First-principles data

With SevenNet-l3i5 (machine-learned potential), we obtain for Zr2Hf3N5 [Immm] a lowest optical phonon at the zone centre (negative if imaginary) of 86.23 cm⁻¹. With DFT-r2SCAN, we obtain for InAl3 [I4/mmm] (biaxially strained by +2% in the (001) plane) (remark: doubtful: the k-mesh, or the interpolation on it, may be too coarse) a lowest optical phonon at the zone centre (negative if imaginary) of 137.1 cm⁻¹. Calculations on SnPbSr2O6 [Fm-3m] with MACE-MPA-0 (machine-learned potential) yield a lowest optical phonon at the zone centre (negative if imaginary) of -193.3 cm⁻¹. Calculations on layered hexagonal ScN with PET-OMat-S (machine-learned potential) yield a lowest optical phonon at the zone centre (negative if imaginary) of 272.6 cm⁻¹. Calculations on BaCaBi [I4/mmm] with SevenNet-0 (machine-learned potential) yield a lowest optical phonon at the zone centre (negative if imaginary) of 26.13 cm⁻¹. With DFT-PBEsol, we obtain for NaMgAs [P4/nmm] (-1.5% biaxial strain in the (001) plane) a lowest optical phonon at the zone centre (negative if imaginary) of 92.98 cm⁻¹. With DFT-PBEsol, we obtain for Zn2SeS [P3m1] (-2% uniaxial strain along [11-20]) a lowest optical phonon at the zone centre (negative if imaginary) of 44.00 cm⁻¹, a mean electronic relative permittivity of 6.644 and a long-wavelength refractive index (mean over directions) of 2.578. With DFT-PBE, we obtain for Zn2MgS2Se [P3m1] (biaxially strained by +3% in the (0001) plane, cell otherwise fixed) a lowest optical phonon at the zone centre (negative if imaginary) of 53.57 cm⁻¹, a mean electronic relative permittivity of 5.737 and a long-wavelength refractive index (mean over directions) of 2.395. Calculations on AgCo2Ir [P3m1] with PET-OMat-S (machine-learned potential) yield a lowest optical phonon at the zone centre (negative if imaginary) of 54.20 cm⁻¹. Calculations on 2H-SiC (-1.5% axial strain in the [11-20] direction) with EDIP (force field) yield a lowest optical phonon at the zone centre (negative if imaginary) of 305.1 cm⁻¹. Calculations on Ni2CoPtSi8 [Cm] with SevenNet-0 (machine-learned potential) yield a lowest optical phonon at the zone centre (negative if imaginary) of 35.42 cm⁻¹. With SevenNet-0 (machine-learned potential), we obtain for CsCl-type ZnAu (biaxially strained by -1.2% in the (001) plane) a lowest optical phonon at the zone centre (negative if imaginary) of 100.2 cm⁻¹.